{"formula": "PtCu", "sg": "P4mm", "case": "-4.5% [100] uniaxial strain", "xc": "DFT-LDA", "lattice parameter c [Å]": 10.92, "density [g/cc]": 16.73, "mean nearest-neighbor separation [Å]": 2.556, "shortest bond length from Cu to its first coordination sphere [Å]": 2.463, "distance from Cu to its farthest first-shell neighbor [Å]": 2.710, "average strain perpendicular to the loading direction [%]": 1.904, "measured": "unstrained PtCu (rhombohedral mineral, R-3m): density 15.63 g/cm³ (calculated from X-ray cell)"}
{"formula": "Zr2Nb2MoC5", "sg": "R-3m", "case": "biaxially strained by +1.5% in the (11-20) plane", "xc": "GGA-PBE", "lattice parameter c [Å]": 39.80, "density [g/cc]": 7.260, "mean nearest-neighbor separation [Å]": 2.265, "shortest bond length from C to its first coordination sphere [Å]": 2.228, "distance from C to its farthest first-shell neighbor [Å]": 2.376, "strain perpendicular to the (11-20) plane [%]": -0.912}